| Formula | Symmetry | Functional | Remark | Theoretical density [g/cc] | Mean NN distance [Å] | Cell parameter a [Å] | c [Å] | Average Ni-site bond length (8 nearest neighbors) [Å] |
|---|---|---|---|---|---|---|---|---|
| MnNi3 | P4/mmm, No. 123 | GGA-PBE | not the ground state | 8.686 | 2.494 | 2.494 | 7.098 | 2.498 |